Computed values

compound  space group  theory  remark  result
Fr2RbH3  I4/mmm  HSEsol+SOC  -  calculated direct band gap 2.857 eV
In2STeSe  Cc, No. 9  DFT-LDA  doubtful: it includes the strain energy of another functional's geometry  mixing energy relative to In2STe2 and In2SSe2 in the Imm2 structure 2.306 meV per atom
LuIn2Ga2N5  Imm2, No. 44  DFT (PBEsol)  -  B_0 150 GPa
MgTeSe4  P2/c, No. 13  HSE06 hybrid DFT  -  calculated band gap E_g 0.00 eV